Simulation summary

With optB88-vdW//rev-vdW-DF2, we obtain for BHOC(CF<sub>3</sub>)(CHC(CF<sub>3</sub>)(O))(a) → BOC(CF<sub>3</sub>)(CHC(CF<sub>3</sub>)(O))(a) + H(a) on ruthenium(0001) (remark: not checked against measurements) a reaction energy for separately adsorbed reactants and products of 0.05 eV.
Calculations on the reaction N-H* + EtI → N-C2H5* + HI (EtI = iodoethane) on amorphous Si3N4 with 4.3 NH2 and 4.3 NH per nm² (1.16 nm² cell) with HSE06-D3(BJ)//r²SCAN+rVV10 (remark: not checked against measurements; its edge-sharing tetrahedra may be unusually reactive; one patch of a glass that a learned potential made; the slab has a lower form) yield an energy of the separated products relative to the separated reactants of 0.20 eV.
Calculations on the reaction O-H* + TiCl4 → O-TiCl3* + HCl on disordered RuO<sub>2</sub> layer on Ru(0001), with 3.8 OH per nm² (a model of ruthenium's native oxide) (1.57 nm² periodic slab model) with r²SCAN+rVV10 (remark: not checked against measurements; a structure isn't fully relaxed; one patch of a glass that a learned potential made; other bonds change too) yield a reaction energy from the separated reactants to the adsorbed products of -1.11 eV and an energy of the separated products relative to the separated reactants of -0.79 eV.
Calculations on the reaction Si-C + H2 → Si-H + H-C of one molecule with one Si-C bond in amorphous SiBCN with 8 at.% H (Si<sub>28</sub>B<sub>24</sub>N<sub>54</sub>C<sub>8</sub>H<sub>10</sub> model) (one 1.82 Å Si-C bond singled out for a low TS, attacked Si center bearing 3 N and 1 C, outgoing C attached to 1 B and 2 Si with its other bonds 106° and 133° from the one that breaks) with r²SCAN on r²SCAN+rVV10 geometries (remark: the same calculation in r2SCAN+rVV10 missed its lab check on reaction energies; the glass is a bond-switching model; other bonds change too; this glass's gap and easiest reactions may be those of defects; the attacked bond doesn't fully break; counted from a lower form of the glass) yield an energy of reaction from the separated gas molecule and glass, negative when energetically favored of 0.39 eV.
With optB88-vdW//rev-vdW-DF2, we obtain for the reaction Al(N(CH3)2)(dmap)* → Al(dmap)* + N(CH3)2* on Al-terminated θ-CuAl2(001) (dmap: 1-dimethylamino-2-propoxide) (remark: this method puts whole depositions too far uphill) a reaction energy for separately adsorbed reactants and products of 0.32 eV.
With optB88-vdW//rev-vdW-DF2, we obtain for the surface reaction Ti(CH<sub>3</sub>)Cl_ads → TiCl_ads + CH<sub>3</sub>_ads on Al<sub>3</sub>Ti(110), Al termination (remark: this method puts whole depositions too far uphill) a reaction energy for separately adsorbed reactants and products of 0.51 eV.
With optB88-vdW//r²SCAN+rVV10, we obtain for the reaction HfCp(OMe)3 → C8H13HfO3* + H* (by C-H scission; HfCp(OMe)3 = (cyclopentadienyl)trimethoxohafnium) at a full inhibitor layer of acetic acid (bound by AcOH → C2H3O2* + ½ H2; 7.4 per nm²), less one molecule per cell, on bare (110) face of tungsten (1.48 nm² periodic slab model) (remark: not checked against measurements; other bonds change too) a reaction energy from the separated reactants to the adsorbed products of -0.39 eV.
Calculations on the reaction Si-O + NH3 → Si-NH2 + H-O of one molecule with one Si-O bond in Si<sub>2</sub>N<sub>2</sub>O (amorphous) (a single 1.63 Å bond, picked for its low TS energy, between the attacked Si (bound to 3 O, 1 N) and the leaving O (bound to 2 Si, bond angle 120°)) with r²SCAN on r²SCAN+rVV10 geometries (remark: the same calculation in r2SCAN+rVV10 missed its lab check on reaction energies; a learned potential made the glass; the attacked bond doesn't fully break) yield an energy of reaction from the separated gas molecule and glass, negative when energetically favored of -0.03 eV.
Calculations on N(CH<sub>3</sub>)<sub>2</sub>* → CH<sub>3</sub>NCH<sub>2</sub>* + H* on Ni/Si-terminated NiSi(111) with optB88-vdW//rev-vdW-DF2 (remark: not checked against measurements) yield a reaction energy for separately adsorbed reactants and products of -0.54 eV.
With r²SCAN+rVV10//rev-vdW-DF2, we obtain for the dissociation of adsorbed SiBr<sub>2</sub>CH<sub>3</sub> to adsorbed CH<sub>3</sub> and SiBr<sub>2</sub> on Si-terminated TiSi(210) (lattice constants b < c < a) (remark: not checked against measurements) a reaction energy for separately adsorbed reactants and products of 0.74 eV.
Calculations on the etch step (*O)2HfF2 + HF(g) + H2O(g) → (*O)HfF3 + *OH + H2O(g) (HF breaking the Hf-O back bond, with H2O as the proton's relay; once the site has reacted with 1 HF; Hf in place of the reacting Si atom; the site also has a dative bond to *OH) on α-cristobalite SiO2(101) with 4.9 single silanols per nm² (1.63 nm² cell) with HSE06-D3(BJ)//r²SCAN+rVV10 (remark: not checked against measurements; other bonds change too) yield a reaction energy from separated reactants to separated products at the most favorable site found of -0.54 eV.
With RPBE//r²SCAN+rVV10, we obtain for the reaction Zn(C2H5)2(g) → ZnC2H5* + C2H5* (dissociative adsorption; ZnC2H5 goes to the N atom and C2H5 to the Ga atom) at two top atoms that surface each other across a trough (bare Ga and bare N) on clean (10-10)-oriented GaN surface (1.32 nm² simulation cell) (remark: not checked against measurements) a reaction energy relative to the separated reactants of -0.74 eV.
With RPBE//rev-vdW-DF2, we obtain for *SiClI → *SiCl + *I on CoSi<sub>2</sub>(111) (Si-terminated) (remark: not checked against measurements) a reaction energy for separately adsorbed reactants and products of -0.47 eV.
Calculations on the reaction O-H* + Sn(tBu)(NMe2)3 → O-Sn(tBu)(NMe2)2* + HNMe2 (first ligand exchange) on hydroxylated β-Ga2O3(010), with 5.8 terminal OH and 5.8 bridging OH per nm² (1.37 nm² cell) with r²SCAN+rVV10 (remark: not checked against measurements; other bonds change too) yield an overall reaction energy, from separated reactants to separated products of -1.40 eV and a reaction energy ΔE, separated reactants → adsorbed products (before desorption) of -1.49 eV.
With r²SCAN+rVV10//rev-vdW-DF2, we obtain for the decomposition of adsorbed MoO(OH)Br<sub>2</sub> to adsorbed MoOBr<sub>2</sub> and OH over the Mo/N-terminated (001) surface of β-Mo<sub>2</sub>N (remark: this method puts whole depositions too far uphill) a reaction energy for separately adsorbed reactants and products of 0.95 eV.
Calculations on the reaction Ti(CH3CH(CH3)O)2(NH2)* → Ti(CH3CH(CH3)OH)(CH3CH(CH3)O)(NH)* on N/Ti-terminated TiN(100) with RPBE//rev-vdW-DF2 (remark: this method puts whole depositions too far uphill) yield a reaction energy for separately adsorbed reactants and products of 1.44 eV.